We ran G0W0@ωB97X-D3(BJ)//ωB97X-D3(BJ) on gaseous MoO2Cl(OiPr) (name: chloro(isopropoxo)dioxomolybdenum) (remark: not checked against measurements) and found that its ionization energy of occupied level 1, counted from the highest, degenerate levels grouped is 11.5 eV, its ionization energy of occupied level 2, counted from the highest, degenerate levels grouped is 11.6 eV, its ionization energy of occupied level 3, counted from the highest, degenerate levels grouped is 12.0 eV, its ionization energy of occupied level 4, counted from the highest, degenerate levels grouped is 12.7 eV, its ionization energy of occupied level 5, counted from the highest, degenerate levels grouped is 13.5 eV and its ionization energy of occupied level 6, counted from the highest, degenerate levels grouped is 13.6 eV.
We ran ωB97M-V//ωB97X-D3(BJ) on the gas-phase dissociative ionization e⁻ + TeCl(OSiMe3) → TeCl + OSiMe3⁺ (rearranged) + 2 e⁻ (remark: not checked against measurements) and found that its thermochemical onset at 0 K is 8.74 eV.
We ran LDA on anatase TiO2:Dy,H (1 Dy replacing Ti, 1 interstitial H, 8-formula-unit cell) (lowest-energy configuration found, zero stress, space group P1, axes of the ideal anatase cell with a ≤ b) (remark: the same calculation in r2SCAN+rVV10 missed its lab check; the cell is polar, so this may be a frozen ferroelectric's response) and found that its proportion of the ionic dielectric response along c arising from the soft phonon is 0.18.
When the Pt(001)/P4mm-BaTiO3(001)/Pt(001) junction in short circuit (N = 25 cation planes, BaO-ended film, epitaxially strained fcc Pt electrodes, abrupt interfaces, one polar domain) is calculated with TASK on r²SCAN+rVV10 geometries (remark: the same calculation in HSE06 missed its lab check), the electron Schottky barrier height with polarization pointing away from the interface is 0.75 eV, the electron barrier height for polarization directed toward the interface is 1.31 eV, the hole Schottky barrier height with polarization pointing away from the interface is 1.88 eV and the depth of the valence-band maximum below the electrode Fermi level (P toward the interface) is 1.32 eV.